Al8Te2Se3S3 [Cm], sheet, 2 layers by vdW-DF-C09 => computed band gap 1.29 eV
vanadium-gallium (010) surface [Cmmm], 6.2 Å thick film by r2SCAN+rVV10 => density of electronic states g(E) within roughly 0.2 eV on either side of the Fermi level 1.107 states/eV per atom
Cu3RhCo2Al6 [Cmmm] by PBEsol => D_calc 6.380 g/cm^3, mean nearest-neighbour distance 2.510 angstrom, cell parameter a 5.825 angstrom, lattice parameter b 17.58 angstrom, unit-cell parameter c 2.915 angstrom, mean interatomic distance between copper and its 8 nearest neighbouring atoms 2.529 angstrom
gallium telluride, antimony-on-tellurium substitution in a sheet, site fraction 1/18 by r²SCAN => maximum spin magnetic moment on a single atom 0.148 μB
cubic BAs [F-43m], neutral As interstitial, 32-atom cell by r²SCAN => largest host-atom relaxation distance 1.147 angstrom
Cd6Se3Te2S [Cm] by Stillinger-Weber (force field) => volume per atom 29.1 Å3/atom
SnSi7C8 [Cm], P substituting for C (site 3 of 8), 1 in 16 by WC => computed widest gap in the density of states around EF 0.764 eV, computed energy separation between the highest filled and lowest empty states 0.000 eV
CdHgSeTe [R3m], gold-on-mercury substitution, site fraction 1/7 by PBE => cell parameter a 4.517 angstrom, unit-cell parameter c 22.34 angstrom, avg. dopant–NN distance (4 neighbors) 2.689 angstrom, change in average atomic volume -1.292 %